{"compound": "tetragonal SrTiO3", "space_group": "I4/mcm", "system": "vacancy of Ti, charge -4, atom: O with 1 Ti at 1.78 Å and 4 Sr at 2.58 to 2.66 Å, 2.1 Å from the defect", "method": "DFT (r2SCAN)", "ground-state Bader charge of O [e]": -1.22, "Bader charge difference Δq of O (defective minus pristine crystal) [e]": 0.09}
{"compound": "low-density amorphous structure of InGaZnO4 at 4.75 grams per cubic centimetre", "system": "In atom (neighbours O at 2.10, 2.10, 2.10, 2.21 and 2.35 Å; H at 2.28 Å; nearest metal Ga at 2.96 Å; 2.28 Å from the defect) at an O vacancy holding two H (charge +1; as two H on metals; the missing O was bonded to 2 In and 1 Ga; nearest metals Ga at 1.7 Å, In at 2.0 Å, In at 2.4 Å, Ga at 3.3 Å and Zn at 3.9 Å)", "method": "HSE06 on r2SCAN geometries", "remark": "a learned potential made the glass; the structure isn't a minimum in HSE06; this form is never the stable one in HSE06", "s-projected atomic spin population (PAW sphere) [electrons]": -0.006, "p spin population ρ_p inside the atom's PAW sphere [electrons]": -0.002, "d contribution to the atomic spin moment inside the PAW sphere [electrons]": 0.004}
{"compound": "Si(100)-(2×1), with one NH2 and one H on each dimer, and every NH2 on the same side of the row", "system": "surface Si atom (bonded to H and 2 Si, and to C of the adsorbate; 1.6 Å below the adsorbate-free surface's top heavy atom) beside reacted acetylacetone (enol) (inserted into a surface Si-Si bond), coverage 0.85 per nm²", "method": "r2SCAN+rVV10", "remark": "other products may be lower", "bonded Si–H distance [Å]": 1.50, "silicon–silicon bond length [Å]": 2.35, "surface–adsorbate Si–C bond length [Å]": 1.94}
{"compound": "atomic I adsorbed on Ni/Si-terminated NiSi(111) precovered with 1.9 (Cp) per nm²", "system": "1.54 nm² cell", "method": "r2SCAN+rVV10//rev-vdW-DF2", "remark": "the same calculation in rev-vdW-DF2 missed its lab check on clean surfaces", "adsorption energy (negative values indicate binding) [eV]": -3.08}
{"compound": "reactant complex of the gas-phase reaction HfCpCl3 + HOSiH2OSiH2OH → Hf(OSiH2OSiH2OH)Cl3 + CpH", "system": "singlet; path: direct proton transfer from the second OH; second reactant: a molecular model of a pair of neighbouring silanols; surface modeled: silica", "method": "ωB97X-D3(BJ)", "Mayer bond order of the H–C bond formed in the reaction": 0.00, "separation of the hydrogen and oxygen atoms between which the reaction forms a bond [Å]": 3.25, "Mayer bond order of the H–O bond formed in the reaction": 0.00}
{"compound": "amorphous SiO2 with 4.1 OH/nm²", "system": "reaction O-H* + Ru(dmbd)(CO)3 → O-Ru(CO)3(dmbd·H)* (Ru(dmbd)(CO)3 = tricarbonyl(2,3-dimethylbutadiene)ruthenium) at a full inhibitor layer of bis(dimethylamino)dimethylsilane (bound by SiMe2(NMe2)2 + H* → SiC4H12N* + C2H7N; 2.1 per nm²), less one molecule per cell,, 1.45 nm² cell, gas at 10 Pa", "method": "transition-state theory on optB88-vdW//r2SCAN+rVV10", "remark": "not checked against measurements; one patch of a glass that a learned potential made; the reference layer relaxed to a lower form; the slab has a lower form; with estimated vibrations", "log10 of the site-normalized net reaction rate in s⁻¹ at 150 °C, with competing channels neglected": -18.8, "log10 of the site-normalized net reaction rate in s⁻¹ at 250 °C, with competing channels neglected": -15.9, "log10 of the site-normalized net reaction rate in s⁻¹ at 350 °C, with competing channels neglected": -13.9}
{"compound": "GaN(0001) with a full mixed monolayer on the first-layer Ga atoms (75% OH, 25% H2O)", "system": "band of the O-H stretch of hydrogen-bonded OH bonded to Ga (one mode per cell), 1.0 nm² cell", "method": "rev-vdW-DF2", "remark": "the slab has an unscreened polarization field", "wave number (harmonic) [cm⁻¹]": 3500}
{"compound": "the gas-phase reaction BCl2(OiPr) → BHCl2 + Me2CO", "method": "transition-state theory on ωB97M(2)//PBE0-D3(BJ)", "remark": "not checked against measurements", "lg(k∞/s⁻¹) at T = 200 °C": -10.2, "lg(k∞/s⁻¹) at T = 300 °C": -6.1, "lg(k∞/s⁻¹) at T = 400 °C": -3.2}
{"compound": "the aqueous cleavage of the Si-O bond of Si(OH)3-OPO(OH)2 (a cluster model of phosphosilicate glass) by water", "system": "3 further explicit waters, in pure water, associative path", "method": "ωB97M-V/C-PCM//B3LYP-D4", "remark": "this method missed its lab check; the change with temperature is unreliable", "log10 k (Eyring, per bond, k in s⁻¹, 80 °C, pure water)": 5.2, "log10 k (Eyring, per bond, k in s⁻¹, 160 °C, pure water)": 5.7}
{"compound": "indium(III) phosphide (InP)", "system": "Cr_i", "method": "r2SCAN+rVV10 with HSE06 band edges", "remark": "a lower state may be missing; a charge may not be stable; such peaks were too low in GaN", "peak emission energy E_em for electron capture at charge +2 (if radiative) [eV]": 1.08}
{"compound": "Si(OSiH3)(OH)2–OSiH3 + H2O (aqueous Si–O cleavage assisted by H3PO4, SiO2 cluster model)", "system": "3 further explicit waters, etchant at 1 mol/L, an alternative to the lowest path found, associative path", "method": "PBE0-D3(BJ)/SMD//B3LYP-D4", "remark": "this method missed its lab check", "activation free energy at 25 °C (largest rise from the reactants or any earlier minimum) [kJ/mol]": 84.1}
{"compound": "amorphous mixed oxide of indium, gallium and zinc in the atomic proportions 2:1:3", "system": "In atom (neighbours O at 2.08, 2.13, 2.13, 2.15, 2.16 and 2.56 Å; nearest metal Zn at 2.99 Å; 4.53 Å from the defect) at an O vacancy holding one H (charge 0; as H on metal; the missing O was bonded to 1 In and 3 Zn; nearest metals Zn at 1.9 Å, Zn at 2.2 Å, In at 2.2 Å, Zn at 2.4 Å and Zn at 3.2 Å)", "method": "LAK on r2SCAN geometries", "remark": "not checked against measurements; a learned potential made the glass; it may ionize in a larger cell; the isotropic part lacks core polarization; this form is never the stable one in HSE06", "Fermi contact term for ¹¹⁵In [MHz]": 87.0, "smallest-magnitude eigenvalue of the In-115 hyperfine matrix [MHz]": 83.0, "second-strongest principal hyperfine coupling to the indium-115 nucleus [MHz]": 84.0, "largest-magnitude eigenvalue of the In-115 hyperfine matrix [MHz]": 94.0}
{"compound": "N on O's site in amorphous Ga-Zn oxide (Ga:Zn = 2:1)", "system": "at an O site originally bonded to Ga at 1.86 Å, Ga at 1.92 Å, Ga at 2.02 Å, Fermi level at the conduction band minimum, against ½N2 and ½O2", "method": "DD-PBE0", "remark": "a learned potential made the glass; not checked against measurements, and a related check on crystals missed; a single hole may be bound too weakly; one site in one model", "formation energy in charge state 0 [eV]": 4.63}
{"compound": "surface reaction HCHO_ads → HCO_ads + H_ads on single-crystal Mo(110)", "method": "rev-vdW-DF2", "remark": "this method missed its lab check", "forward barrier E_a,fwd, referenced to the adsorbed reactant [eV]": 0.41, "E_a,app (from the gas-phase reactant) [eV]": -1.98}
{"compound": "amorphous HfO2 with 6.7 OH per nm²", "system": "C atom (bonded to 2 H and 2 C; one of 2 alike) of intact adsorbed BuNH2, coverage 0.84 per nm²", "method": "r2SCAN ΔSCF on r2SCAN+rVV10 geometries", "remark": "not checked against measurements; one small patch, and a learned potential made the glass", "core-level C 1s binding-energy shift (relative to C bonded to 2 H and 2 C in gaseous BuNH2, 1.52 and 1.53 Å from its heavy neighbours) [eV]": -0.75, "initial-state part of the C 1s shift (relative to C bonded to 2 H and 2 C in gaseous BuNH2, 1.52 and 1.53 Å from its heavy neighbours) [eV]": 0.31, "final-state (screening) part of the C 1s shift (relative to C bonded to 2 H and 2 C in gaseous BuNH2, 1.52 and 1.53 Å from its heavy neighbours) [eV]": -1.06}
{"compound": "aluminum nitride (AlN)", "system": "C_N–V_N center, in the lowest form on its migration path", "method": "hybrid DFT (HSE06)", "remark": "a rival form or path lies close; not checked against measurements", "relaxation volume in charge state 0 [Å^3]": 2.7}
{"compound": "substitutional Ru at a lattice site 2.2 Å below the stepped Ir(211) surface", "method": "rev-vdW-DF2", "Ru height above the topmost atoms of the clean surface [Å]": -2.23, "Δr(Ru) relative to the lattice site [Å]": 0.02, "minimum Ru–Ir interatomic distance [Å]": 2.60, "atoms-in-molecules (AIM) charge of ruthenium [e]": 0.36, "maximum host-atom displacement [Å]": 0.02}
{"compound": "reaction 5 TaF5(g) + 37/4 SiCl4(g) + 37/2 H2(g) → Ta5Si3(s) + 25/4 SiF4(g) + 37 HCl(g)", "method": "CCSD(T) with measured sublimation enthalpies and rev-vdW-DF2's formation energy of the solid", "ΔH_r at 298 K [eV]": 14.78}
{"compound": "parallel-aligned BN homobilayer undergoing in-plane interlayer translation from Ab Bc to Ab Ca registry", "system": "under a vertical pressure of 8 GPa, sites lettered from the bottom, anions in capitals", "method": "r2SCAN+rVV10", "remark": "not checked against measurements", "Frenkel-Kontorova shear soliton energy [eV/nm]": 1.305, "energy per unit length of a tensile strain soliton (FK model) [eV/nm]": 2.079, "tensile domain-wall width w from the Frenkel-Kontorova (FK) model [nm]": 6.26}
{"compound": "gas-phase reaction SiCl3N(CH3)2 → CH3NCH2 + SiHCl3", "method": "ωB97M(2)//PBE0-D3(BJ)", "remark": "not checked against measurements", "298 K enthalpy of reaction [kJ/mol]": 169.1}
{"compound": "HfO2 in the tetragonal P42/nmc structure with Be replacing 9.38% of the cations, charge-balanced by vacancies on 4.69% of the O sites", "system": "stress-free, one quasi-random Hf29Be3O61 cell", "method": "DFT-LDA", "remark": "the same calculation in r2SCAN+rVV10 missed its lab check; the tetragonal cell is distorted, and is tetragonal only on average", "mean strain-clamped static permittivity, electronic plus ionic": 25.3, "lowest principal static dielectric constant at constant strain": 19.8, "middle eigenvalue of the static dielectric tensor at fixed strain": 24.9, "largest eigenvalue of the static dielectric tensor at fixed strain": 31.2}
{"compound": "amorphous mixed oxide of indium, gallium and zinc in the atomic proportions 1:4:1", "system": "O atom (bonded to 1 In and 2 Ga at 1.83 to 2.14 Å) (the 3rd highest in coupling of 3 such), defect-free, quenched sample 2", "method": "HSE06 on r2SCAN geometries", "remark": "such values missed their lab check; a learned potential made the glass", "¹⁷O NMR quadrupolar coupling parameter C_Q [MHz]": 5.25}
{"compound": "the reaction Al(CH3CH(CH2)CH3)3Cl* + Ta(CH3)3Cl* → Al(CH3CH(CH2)CH3)2Cl* + Ta(CH3CH(CH2)CH3)(CH3)3Cl* on Al-terminated Al3Ta(110)", "method": "harmonic transition-state theory on RPBE//rev-vdW-DF2", "log10 of the site-normalized forward rate constant in s⁻¹ at unit coverages, 200 °C": -20.3, "log10 of the site-normalized forward rate constant in s⁻¹ at unit coverages, 300 °C": -14.8, "log10 of the site-normalized forward rate constant in s⁻¹ at unit coverages, 400 °C": -10.8}
{"compound": "interstitial F at the (211) twin boundary in θ-CuAl2", "system": "2.71 solute atoms per nm²", "method": "r2SCAN + Landauer transport", "remark": "this method missed its lab check on pure metals' clean boundaries; may include another fault beside the boundary; may not be converged", "solute-induced increase in specific grain boundary resistance [fΩ m²]": 0.090, "ASR (area-specific resistance) [fΩ m²]": 1.00, "mean electron reflectivity [%]": 48.8, "Landauer–Büttiker conductance per unit area [×10¹⁵ S/m²]": 0.4867}